Simulation summary

In-Zn-O in the amorphous phase (In:Zn at. ratio 5:1), In atom (bonded to 5 O; 3.86 Å from the defect) at an O vacancy holding two H (charge +2; as one H on metal and a hydroxyl; the missing O was bonded to 2 In and 1 Zn; nearest metals Zn at 1.8 Å, In at 2.2 Å, In at 2.5 Å, In at 3.4 Å and In at 3.4 Å) | LAK on r2SCAN geometries (remark: such values missed their lab check, which had only other elements; a learned potential made the glass) | quadrupole coupling constant C_Q of ¹¹⁵In: 201 MHz
amorphous In-Ga-Zn oxide (In:Ga:Zn = 3:1:2), In atom (bonded to 5 O and 1 H; to 5 O without the defect; 1.96 Å from the defect) at an O vacancy holding one H (charge -1; as H on metal; the missing O was bonded to 1 In and 2 Zn; nearest metals Zn at 1.8 Å, In at 1.9 Å, Zn at 1.9 Å, In at 3.1 Å and Ga at 3.5 Å) | HSE06 on r2SCAN geometries (remark: such values missed their lab check, which had only other elements; a learned potential made the glass; it may ionize in a larger cell; metals trap two of the electrons, and in HSE06 such forms are almost never as stable as charge +1) | quadrupole coupling constant C_Q of ¹¹⁵In: 135 MHz
amorphous In-Ga oxide (In:Ga = 1:2), In atom (bonded to 5 O; 3.08 Å from the defect) at an O vacancy holding one H (charge -1; as H on metal; the missing O was bonded to 3 Ga; nearest metals Ga at 1.6 Å, Ga at 2.1 Å, Ga at 2.9 Å, In at 3.1 Å and In at 3.4 Å) | HSE06 on r2SCAN geometries (remark: such values missed their lab check, which had only other elements; a learned potential made the glass; metals trap two of the electrons, and in HSE06 such forms are almost never as stable as charge +1; includes a lasting rearrangement of the glass) | quadrupole coupling constant C_Q of ¹¹⁵In: 198 MHz
non-crystalline In2O3, In atom (bonded to 5 O; 3.06 Å from the defect) at an O vacancy with one H 2.6 Å away (charge -1; as H on metal; the missing O was bonded to 4 In; the metals nearest to the vacant site are In at 1.8 Å, In at 2.1 Å, In at 2.3 Å, In at 3.0 Å and In at 3.9 Å) | r²SCAN (remark: such values missed their lab check, which had only other elements; a learned potential made the glass; it may ionize in a larger cell; metals trap two of the electrons, and in HSE06 such forms are almost never as stable as charge +1; the sign means little, as η is near 1) | quadrupole coupling constant C_Q of ¹¹⁵In: -171 MHz | EFG asymmetry parameter η: 0.93
In-Ga-O in the amorphous phase (In:Ga at. ratio 3:1), In atom (with a share of the trapped electrons; neighbours O at 2.17, 2.17, 2.25 and 2.33 Å; nearest metal In at 2.91 Å; 2.66 Å from the defect) at an O vacancy holding one H (charge -1; as H on metal; the missing O was bonded to 3 In and 1 Ga; nearest metals In at 1.9 Å, In at 2.0 Å, Ga at 2.1 Å, In at 2.7 Å and Ga at 3.7 Å) | r²SCAN (remark: such values missed their lab check, which had only other elements; a learned potential made the glass; it may ionize in a larger cell; metals trap two of the electrons, and in HSE06 such forms are almost never as stable as charge +1) | quadrupole coupling constant C_Q of ¹¹⁵In: -186 MHz | EFG asymmetry parameter η: 0.22
amorphous In-Ga-Zn-O (In:Ga:Zn = 3:1:1), In atom (bonded to 5 O and 1 H; to 6 O without the defect; 2.37 Å from the defect) at an O vacancy with one H 2.8 Å away (charge -1; as H on metal; the missing O was bonded to 3 In and 1 Ga; the metals nearest to the vacant site are Ga at 1.4 Å, In at 2.0 Å, In at 2.5 Å, In at 3.6 Å and Ga at 3.9 Å) | HSE06 on r2SCAN geometries (remark: such values missed their lab check, which had only other elements; a learned potential made the glass; metals trap two of the electrons, and in HSE06 such forms are almost never as stable as charge +1) | quadrupole coupling constant C_Q of ¹¹⁵In: -239 MHz
amorphous In-Ga-Zn oxide (In:Ga:Zn = 2:1:2), In atom (neighbours O at 2.00, 2.06, 2.14, 2.19 and 2.33 Å; nearest metal Zn at 2.84 Å; 2.23 Å from the defect) at an O vacancy (charge +2; the missing O was bonded to 2 In and 1 Ga; nearest metals Ga at 2.0 Å, In at 2.2 Å, In at 2.5 Å, Ga at 3.3 Å and Zn at 3.6 Å) | r²SCAN (remark: such values missed their lab check, which had only other elements; a learned potential made the glass; includes a lasting rearrangement of the glass) | quadrupole coupling constant C_Q of ¹¹⁵In: -353 MHz | EFG asymmetry parameter η: 0.25
amorphous In-Ga-Zn-O (In:Ga:Zn = 2:1:3), In atom (bonded to 6 O; 3.31 Å from the defect) at interstitial H (charge -1; as H on metal; nearest metals Zn at 1.6 Å, In at 1.9 Å, In at 3.1 Å, In at 3.3 Å and Zn at 3.5 Å) | LAK on r2SCAN geometries (remark: such values missed their lab check, which had only other elements; a learned potential made the glass; usually not the lowest form at this charge) | quadrupole coupling constant C_Q of ¹¹⁵In: 221 MHz
In-Ga-O in the amorphous phase (In:Ga at. ratio 2:1), In atom (bonded to 6 O; 3.64 Å from the defect) at an O vacancy holding two H (charge 0; as two H on metals; the missing O was bonded to 2 In and 2 Ga; nearest metals Ga at 2.0 Å, Ga at 2.0 Å, In at 2.6 Å, In at 2.6 Å and Ga at 3.5 Å) | LAK on r2SCAN geometries (remark: such values missed their lab check, which had only other elements; a learned potential made the glass) | quadrupole coupling constant C_Q of ¹¹⁵In: 165 MHz
In-Ga-O in the amorphous phase (In:Ga at. ratio 1:5), In atom (bonded to 6 O; 3.66 Å from the defect) at an O vacancy (charge 0; the missing O was bonded to 1 In and 2 Ga; nearest metals Ga at 1.3 Å, Ga at 1.4 Å, In at 2.6 Å, Ga at 3.3 Å and In at 3.7 Å) | HSE06 on r2SCAN geometries (remark: such values missed their lab check, which had only other elements; a learned potential made the glass; the sign means little, as η is near 1) | quadrupole coupling constant C_Q of ¹¹⁵In: 220 MHz
amorphous In-Ga-Zn-O (In:Ga:Zn = 10:1:1), In atom (bonded to 4 O; to 5 O without the defect; 2.34 Å from the defect) at an O vacancy (charge +2; the missing O was bonded to 4 In; nearest metals In at 2.0 Å, In at 2.2 Å, In at 2.3 Å, In at 2.3 Å and Ga at 3.4 Å) | r²SCAN (remark: such values missed their lab check, which had only other elements; a learned potential made the glass) | quadrupole coupling constant C_Q of ¹¹⁵In: -347 MHz | EFG asymmetry parameter η: 0.40
amorphous In-Ga-Zn-O (In:Ga:Zn = 2:3:1), In atom (with a share of the trapped electrons; neighbours O at 2.12, 2.12, 2.13 and 2.16 Å; nearest metal Ga at 3.07 Å; 2.04 Å from the defect) at an O vacancy (charge 0; the missing O was bonded to 2 In and 2 Ga; nearest metals Ga at 1.6 Å, In at 2.0 Å, In at 2.2 Å, Ga at 2.2 Å and Zn at 3.5 Å) | r²SCAN (remark: such values missed their lab check, which had only other elements; a learned potential made the glass) | quadrupole coupling constant C_Q of ¹¹⁵In: -161 MHz | EFG asymmetry parameter η: 0.58
amorphous In-Ga-Zn-O (In:Ga:Zn = 1:1:2), In atom (bonded to 6 O at 2.07 to 2.44 Å), defect-free, melt-quenched sample 7 | r2SCAN with semicore states (remark: such values missed their lab check, which had only other elements; a learned potential made the glass) | quadrupole coupling constant C_Q of ¹¹⁵In: 265 MHz
amorphous In-Ga-Zn-O (In:Ga:Zn = 3:2:1), In atom (bonded to 5 O at 2.06 to 2.22 Å), defect-free, melt-quenched sample 8 | LAK on r2SCAN geometries (remark: such values missed their lab check, which had only other elements; a learned potential made the glass) | quadrupole coupling constant C_Q of ¹¹⁵In: -163 MHz
amorphous In-Ga-Zn-O (In:Ga:Zn = 1:3:6), In atom (bonded to 5 O and 1 H; to 5 O without the defect; 1.88 Å from the defect) at an O vacancy with one H 2.3 Å away (charge -1; as H on metal; the missing O was bonded to 1 Ga and 3 Zn; the metals nearest to the vacant site are Ga at 1.5 Å, Zn at 1.7 Å, Zn at 1.7 Å, Zn at 2.6 Å and In at 3.4 Å) | HSE06 on r2SCAN geometries (remark: such values missed their lab check, which had only other elements; a learned potential made the glass; metals trap two of the electrons, and in HSE06 such forms are almost never as stable as charge +1) | quadrupole coupling constant C_Q of ¹¹⁵In: -105 MHz
amorphous InGaZnO4 (cooled at 3 K/ps), In atom (bonded to 5 O at 2.02 to 2.20 Å), defect-free, quenched sample 6 | r2SCAN with semicore states (remark: such values missed their lab check, which had only other elements; a learned potential made the glass; the sign means little, as η is near 1) | quadrupole coupling constant C_Q of ¹¹⁵In: -99 MHz
In-Ga-O in the amorphous phase (In:Ga at. ratio 1:1), In atom (bonded to 4 O; to 5 O without the defect; 3.87 Å from the defect) at an O vacancy (charge +2; the missing O was bonded to 1 In and 2 Ga; nearest metals Ga at 2.1 Å, In at 2.3 Å, Ga at 2.4 Å, Ga at 3.0 Å and In at 3.5 Å) | HSE06 on r2SCAN geometries (remark: such values missed their lab check, which had only other elements; a learned potential made the glass) | quadrupole coupling constant C_Q of ¹¹⁵In: 328 MHz
In-Zn-O in the amorphous phase (In:Zn at. ratio 1:5), In atom (bonded to 6 O at 2.10 to 2.30 Å), defect-free, melt-quenched sample 3 | r2SCAN with semicore states (remark: such values missed their lab check, which had only other elements; a learned potential made the glass) | quadrupole coupling constant C_Q of ¹¹⁵In: 124 MHz
In-Zn-O in the amorphous phase (In:Zn at. ratio 2:1), In atom (bonded to 5 O at 2.01 to 2.21 Å), defect-free, melt-quenched sample 8 | r2SCAN with semicore states (remark: such values missed their lab check, which had only other elements; a learned potential made the glass) | quadrupole coupling constant C_Q of ¹¹⁵In: 424 MHz
amorphous In-Ga-Zn-O (In:Ga:Zn = 5:1:6), In atom (bonded to 5 O and 1 H; to 5 O without the defect; 2.03 Å from the defect) at interstitial H (charge -1; as H on metal; nearest metals Zn at 1.6 Å, In at 2.0 Å, Zn at 2.4 Å, Zn at 2.6 Å and Zn at 3.2 Å) | HSE06 on r2SCAN geometries (remark: such values missed their lab check, which had only other elements; a learned potential made the glass; usually not the lowest form at this charge; includes a lasting rearrangement of the glass) | quadrupole coupling constant C_Q of ¹¹⁵In: 267 MHz
amorphous In-Ga-Zn-O (In:Ga:Zn = 4:1:1), In atom (with a share of the trapped electrons; neighbours O at 2.15, 2.16, 2.21, 2.21 and 2.32 Å; nearest metal In at 2.96 Å; 2.12 Å from the defect) at an O vacancy (charge 0; the missing O was bonded to 4 In; nearest metals In at 1.8 Å, In at 2.1 Å, In at 2.2 Å, In at 2.8 Å and In at 3.5 Å) | LAK on r2SCAN geometries (remark: such values missed their lab check, which had only other elements; a learned potential made the glass; includes a lasting rearrangement of the glass) | quadrupole coupling constant C_Q of ¹¹⁵In: -198 MHz | EFG asymmetry parameter η: 0.34
In-Zn-O in the amorphous phase (In:Zn at. ratio 1:3), In atom (with a share of the trapped electrons; neighbours O at 2.15, 2.18, 2.33 and 2.50 Å; H at 2.40 Å; nearest metal Zn at 2.94 Å; 1.75 Å from the defect) at an O vacancy holding one H (charge -1; as H on metal; the missing O was bonded to 1 In and 3 Zn; nearest metals In at 1.7 Å, Zn at 1.9 Å, Zn at 2.0 Å, Zn at 2.2 Å and Zn at 3.1 Å) | r²SCAN (remark: such values missed their lab check, which had only other elements; a learned potential made the glass; it may ionize in a larger cell; metals trap two of the electrons, and in HSE06 such forms are almost never as stable as charge +1) | quadrupole coupling constant C_Q of ¹¹⁵In: -279 MHz | EFG asymmetry parameter η: 0.55
amorphous In-Ga-Zn oxide (In:Ga:Zn = 5:1:3), In atom (bonded to 5 O; 3.99 Å from the defect) at an O vacancy holding one H (charge -1; as H on metal; the missing O was bonded to 4 In; nearest metals In at 1.8 Å, In at 1.9 Å, In at 2.1 Å, In at 2.8 Å and Ga at 3.7 Å) | HSE06 on r2SCAN geometries (remark: such values missed their lab check, which had only other elements; a learned potential made the glass; it may ionize in a larger cell; metals trap two of the electrons, and in HSE06 such forms are almost never as stable as charge +1) | quadrupole coupling constant C_Q of ¹¹⁵In: 285 MHz
In-Zn-O in the amorphous phase (In:Zn at. ratio 1:1), In atom (neighbours O at 2.07, 2.07, 2.07 and 2.13 Å; nearest metal Zn at 3.22 Å; 2.13 Å from the defect) at an O vacancy (charge +2; the missing O was bonded to 2 In and 2 Zn; nearest metals In at 2.1 Å, In at 2.2 Å, Zn at 2.4 Å, Zn at 2.7 Å and Zn at 3.3 Å) | r²SCAN (remark: such values missed their lab check, which had only other elements; a learned potential made the glass) | quadrupole coupling constant C_Q of ¹¹⁵In: -263 MHz | EFG asymmetry parameter η: 0.82